At the r2SCAN with HSE06 band edges level, the V_S defect in orthorhombic HfEr2S5 (Pnma) (8d (0.1, 0.04, 0.66), at the defect's most favourable chemical potentials) (remark: further charges may be stable) shows a formation energy ΔE_f with the Fermi level at the center of the bandgap of 0.23 eV. At the PBE0 level, O_N-V_N in beta-silicon nitride (remark: O_N–v_N(-2) has rearranged away from the named sites) shows an ε(-1/-2) − E_v of 4.60 eV. At the HSE06 level, the (010) triclinic Gd2ZnS2O14Te2 surface (P-1) (top layer O, then O and OTe, from the bulk band edges) shows a CBM depth below vacuum of 2.60 eV. At the r2SCAN+U level, the neutral V_Ba defect in tetragonal Fe3YBa2O8 (P4/mmm) (Ba-rich conditions) shows a formation enthalpy of 6.67 eV. At the r2SCAN+U level, the (10-10) trigonal Fe3Ca3SbSi2O14 surface (P321) (top layer O, then Ca, from the bulk band edges) shows a CBM depth below vacuum of 4.64 eV. At the HSE06 level, Ti_Si-N_i in 4H-silicon carbide (P6_3mc) (remark: Ti_Si–N_i can rearrange into a lower defect; N_i can rearrange into a lower defect) shows a binding energy (Ti_Si^0 + N_i^+2 ⇌ (Ti_Si–N_i)^+2, > 0 is attractive) of 0.90 eV, a binding energy (Ti_Si^0 + N_i^+1 ⇌ (Ti_Si–N_i)^+1, > 0 is attractive) of 0.64 eV, a binding energy (Ti_Si^0 + N_i^0 ⇌ (Ti_Si–N_i)^0, > 0 is attractive) of 1.01 eV and a binding energy (Ti_Si^0 + N_i^-1 ⇌ (Ti_Si–N_i)^-1, > 0 is attractive) of 1.63 eV. According to r²SCAN, the (001) surface plane of monoclinic Lu2SiO5 (LSO) (P2_1/c) (top layer O, then half a plane of Lu2Si2O2, O, O and O) has a computed surface electronic gap of 4.12 eV. According to r²SCAN, the (100) monoclinic Au3RuLa4 surface (Pm) (top layer half a plane of LaAu, then La) has a work function of 2.90 eV. According to HSE06, the (100) orthorhombic tantalum(V) nitride surface (top layer Ta3N5, then Ta3N5, from the bulk band edges) has a CBM depth below vacuum of 3.81 eV. According to r2SCAN+rVV10, the (100) orthorhombic MnBa2S3 surface (Pnma) (top layer Ba, then S (out of MnS), Ba, S, Mn (out of MnS) and S) has a surface energy per unit area of 0.82 J/m^2. According to r²SCAN, the (11-2) surface plane of monoclinic KOH (potassium hydroxide) (P2_1/c) (top layer H, then O) has a surface energy per unit area of 0.25 J/m^2. At the r2SCAN+rVV10 level, the (11-20) trigonal ordered Cd0.5Zn0.5Te surface (P3m1) (top layer CdZnTe2, then CdZnTe2) shows a surface energy per unit area of 0.32 J/m^2. At the r²SCAN level, the (10-10) hexagonal Ru2Sc surface (P6_3/mmc) (top layer Sc2Ru, then 2 Ru) shows a work function of 3.57 eV. At the r2SCAN with HSE06 band edges level, the N_i defect in tetragonal ZnSr2N2 (I4/mmm) shows a photoluminescence linewidth at room temperature for recombination of a conduction-band electron with the defect in charge state +1 of 0.44 eV. At the r²SCAN level, cubic zirconia (Fm-3m) shows an E_form of -3.69 eV atom⁻¹. When ZrO2 (α, monoclinic, P21/c) is measured, the formation enthalpy is -263.04 kcal/mol (single crystal, 298.15 K). According to r2SCAN+rVV10 with HSE06 band edges, the As_Se defect in orthorhombic Pd3Rb2Se4 (Fddd) has an unpaired electron count at charge +1 of 0.00, an unpaired electron count at charge 0 of 1 and an unpaired electron count at charge -1 of 0.00. At the r2SCAN+rVV10 level, the (110) cubic Bi4Au3Nd3 surface (I-43d) (top layer NdAu, then Bi, from the bulk band edges) (remark: 4f levels left out) shows an IP of 4.30 eV. At the r2SCAN+rVV10 on a learned potential's paths level, Al vacancy migration in cubic ordered AlSb0.75As0.25 (P-43m) (ion charge: 3, path: the easiest) shows a diffusion barrier of 1.74 eV. At the r2SCAN+rVV10 level, the As_Sb + Sb_As antisite pair in monoclinic SbAs3Se6 (P2_1/m) (charge: 0) shows a close anti-site pair energy of 0.03 eV. According to r²SCAN, As_C-Be_C in cubic diamond (carbon) has a binding energy (As_C^+1 + Be_C^0 ⇌ (As_C–Be_C)^+1, > 0 is attractive) of 2.50 eV, a binding energy (As_C^+1 + Be_C^-1 ⇌ (As_C–Be_C)^0, > 0 is attractive) of 2.12 eV and a binding energy (As_C^+1 + Be_C^-2 ⇌ (As_C–Be_C)^-1, > 0 is attractive) of 2.27 eV. According to r2SCAN+rVV10, HfSe5 (Cmcm) has a computed energy band gap of 0.00 eV. According to r2SCAN+rVV10, the (100) alpha-Hg3S2Cl2 surface (I2_13) (top layer half a plane of Cl, then half a plane of Hg, half a plane of Cl and Hg, from the bulk band edges) has a CBM depth below vacuum of 4.84 eV. At the r2SCAN with HSE06 band edges level, the C_i defect in antifluorite beryllium carbide (in the growth regime where the defect forms most readily) shows a formation energy ΔE_f with the Fermi level at the center of the bandgap of 6.81 eV. At the HSE06 level, Zn on Si's site next to interstitial C in diamond cubic Si (Fd-3m) (remark: Zn_Si–C_i can rearrange into a lower defect) shows a binding energy (n-type limit, E_F = E_c, > 0 is attractive) of 0.77 eV.